DFT results

Within r2SCAN, triclinic Th9PaO20 in P-1, #2 is found to have a closest Pa–O contact distance of 2.38 Å and a closest Th–O contact distance of 2.41 Å.
Within r2SCAN+rVV10, triclinic Pb4La2O7 in P-1, #2 is found to have a closest Pb–O contact distance of 2.18 Å and a closest La–O contact distance of 2.35 Å.
Within r2SCAN+rVV10, monoclinic C2H4N2O2 in P21/c, #14 is found to have a closest H–N contact distance of 1.01 Å, a closest C–H contact distance of 1.08 Å and a closest O–N contact distance of 1.25 Å.
Within r2SCAN, orthorhombic Au8Zn3Al2 in Cmmm, #65 is found to have a closest Au–Al contact distance of 2.62 Å and a closest Au–Zn contact distance of 2.65 Å.